Formula & Space group & Case & Method & Remark & Result \\
\hline
monoclinic AgSn₂InTe₄ & P2/m & biaxial ε∥ = +1.5%, (100) plane & PET-OMAD-S (machine-learned potential) & - & strain energy 2.285 meV atom⁻¹; mean in-plane stress (negative in compression) 0.854 GPa \\
orthorhombic Zr₂MnCu & Immm & biaxial ε∥ = -3%, (001) plane & MACE-MPA-0 (machine-learned potential) & - & strain energy 16.41 meV atom⁻¹; mean in-plane stress (negative in compression) -5.119 GPa \\
rhombohedral Ti₂PtNiSi₂ & R3m & +1.2% uniaxial strain parallel to [112̄0] & SCAN+rVV10 & - & strain energy 1.724 meV atom⁻¹; uniaxial stress (+ tensile, − compressive) 2.889 GPa \\
tetragonal AgCuHgGeS₄ & I4̄ & -3% uniaxial strain parallel to [100] & PET-MAD-S 1.6 (machine-learned potential) & - & strain energy 1.783 meV atom⁻¹; uniaxial stress (+ tensile, − compressive) -0.898 GPa \\
monoclinic C₆H₈N₂O₂ & P2₁/c & biaxial ε∥ = +2%, (010) plane & PET-OMAD-S+D3(BJ) (machine-learned potential) & - & strain energy 0.180 meV atom⁻¹; mean in-plane stress (negative in compression) 0.316 GPa \\
alpha-quartz GeO₂ & - & +0.75% uniaxial strain parallel to [11̄00] & DFT-r2SCAN & - & strain energy 0.046 meV atom⁻¹; uniaxial stress (+ tensile, − compressive) 0.372 GPa \\
Mg2C3 & Pnnm & +2% biaxial strain in the (001) plane, other dimensions held & DFT-PBEsol & - & strain energy 7.326 meV atom⁻¹; mean in-plane stress (negative in compression) 4.614 GPa \\
sinoite (Si₂N₂O) & - & +3.6% [100]/[001] shear strain & DFT-r2SCAN & - & strain energy 3.097 meV atom⁻¹; shear stress 2.303 GPa \\
LuSeO3F & P-1 & -1.5% biaxial strain in the (001) plane, other dimensions held & PET-OMat-S (machine-learned potential) & doubtful & strain energy 4.399 meV atom⁻¹; mean in-plane stress (negative in compression) -2.950 GPa \\
rhombohedral PtHgF₆ & R3̄ & +0.8% uniaxial strain parallel to [0001] & DFT-PBEsol & - & strain energy 0.051 meV atom⁻¹; uniaxial stress (+ tensile, − compressive) 0.202 GPa \\
chalcopyrite CuGaS₂ & - & +1.5% uniaxial deformation along [100], cell otherwise fixed & PET-OMat-S (machine-learned potential) & - & strain energy 1.395 meV atom⁻¹; uniaxial stress (+ tensile, − compressive) 1.541 GPa \\
orthorhombic TiRu₆Si₅ & Cmmm & +1% uniaxial deformation along [010], cell otherwise fixed & MACE-MPA-0 (machine-learned potential) & - & strain energy 1.817 meV atom⁻¹; uniaxial stress (+ tensile, − compressive) 4.454 GPa \\